Calculations on ordered Mg0.2Hg0.8Te (space group #119) with HSE06 (remark: k-mesh untested) yield an a-axis lattice thermal conductivity at 300 K (BTE, HSE06) of 1.12 W/(m·K), a κ_lat along the b axis at 300 K from the phonon Boltzmann equation in HSE06 of 1.12 W/(m·K), a lattice thermal conductivity along the c axis at 300 K (BTE, HSE06) of 0.86 W/(m·K), a mean lattice contribution to the thermal conductivity at 300 K with all elements monoisotopic (Boltzmann equation, HSE06) of 1.04 W/(m·K) and a κ_ph at 300 K along the most thermally conductive direction, from the BTE at the HSE06 level of 1.12 W/(m·K). Calculations on ordered Rb0.5Na0.5TaO3 (space group #225) with r²SCAN+rVV10 yield an E_f of -2.9 eV atom⁻¹. Calculations on MgHfN2 (space group I41/amd) with r²SCAN with independent particles and HSE06's gap, where absorption reaches 1 per μm (remark: 1.19 eV above the gap) yield a threshold energy hν for an absorption coefficient of 1 per micron of 2.99 eV. Calculations on Bi2Ge2Se5 (space group #164) with r²SCAN+rVV10 yield an interband spacing to the next-higher band at the electron band edge of 0.73 eV, a smallest energy separation to the next band among states near the valence band maximum of 0.37 eV, a hole effective mass in the lightest direction of 0.30 m_e, a largest principal effective mass of holes of 0.33 m_e, an absolute VBM offset between spin channels of 0.00 eV and a splitting between the top two valence bands at the VBM of 0.63 eV.